aqueous Zr–N bond cleavage by H2O in Zr(OH)₃-NHZr(OH)₃ (oxidized Zr nitride surface cluster), 3 further explicit waters, in pure water, hydrolysis; ωB97M-V/C-PCM//B3LYP-D4 (remark: this method missed its lab check; no saddle was found, so a constrained structure stands in for it; includes the metal's uptake of water; the metal may hold too few waters; forms with a further bridge, which can be much lower, were left out); Gibbs energy of the transition state relative to the separated reactants (Zr-N breaks, 25 °C) -143.2 kJ/mol
aqueous oxidation of the Ge-H bond of GeH2(GeH3)-H (a cluster model of germanium) by H2O2 with F⁻, 3 further explicit waters, etchant at 1 mol/L, its parts already together, one-step oxidation; ωB97M-V/SMD//B3LYP-D4 (remark: this method missed its lab check; probably too high, as this functional overestimates saddles with a long O-O bond); Gibbs energy of the transition state relative to the separated reactants (Ge-O forms, H-O forms, Ge-H breaks, O-O breaks and H transfer, 25 °C) 167.6 kJ/mol
aqueous silicon–hydrogen bond oxidation in the Si(GeH₃)₃–H cluster model of SiGe with H₂SO₅ as the oxidant, 3 further explicit waters, etchant at 1 mol/L, its parts already together, one-step oxidation; ωB97M-V/SMD//B3LYP-D4 (remark: this method missed its lab check; probably too high, as this functional overestimates saddles with a long O-O bond); Gibbs energy of the transition state relative to the separated reactants (Si-O forms, H-O forms, Si-H breaks, O-O breaks and 2 H transfers, 25 °C) 135.8 kJ/mol
peracetic-acid-mediated oxidation of the Ge-Ge bond of GeH(SiH₃)₂-GeH₃ (cluster model for SiGe) in water, 3 further explicit waters, etchant at 1 mol/L, one-step oxidation; ωB97M-V/C-PCM//B3LYP-D4 (remark: this method missed its lab check; probably too high, as this functional overestimates saddles with a long O-O bond); Gibbs energy of the transition state relative to the separated reactants (2 Ge-O bonds form, Ge-Ge breaks, O-O breaks and H transfer, 25 °C) 165.6 kJ/mol
oxidation of the Ge–Ge bond in the germanium cluster model GeH₂(GeH₃)–GeH₃ by peracetic acid in aqueous solution, 3 further explicit waters, etchant at 1 mol/L, one-step oxidation; LC-ωPBE-D3(BJ)/SMD//B3LYP-D4 (remark: this method missed its lab check); Gibbs energy of the transition state relative to the separated reactants (2 Ge-O bonds form, Ge-Ge breaks, O-O breaks and H transfer, 25 °C) 172.4 kJ/mol
aqueous cleavage of the Hf-O bond of Hf(OH)3-OY(OH)2(H2O) (a cluster model of doped or mixed HfO2) by water, 3 further explicit waters, in pure water, hydrolysis; r²SCAN-D4/SMD//B3LYP-D4 (remark: this method missed its lab check; includes the metal's uptake of water; the metal may hold too few waters; forms with a further bridge, which can be much lower, were left out); Gibbs energy of the transition state relative to the separated reactants (Hf-O breaks, 25 °C) -60.6 kJ/mol; Gibbs energy of the product complex relative to the separated reactants (25 °C) -80.5 kJ/mol
the aqueous oxidation of the Ge-H bond of Ge(GeH3)3-H (a cluster model of germanium) by H2O2 with NH3, 3 further explicit waters, etchant at 1 mol/L, its parts already together, one-step oxidation; ωB97M-V/C-PCM//B3LYP-D4 (remark: this method missed its lab check; probably too high, as this functional overestimates saddles with a long O-O bond); Gibbs energy of the transition state relative to the separated reactants (Ge-O forms, H-O forms, Ge-H breaks, O-O breaks and H transfer, 25 °C) 170.7 kJ/mol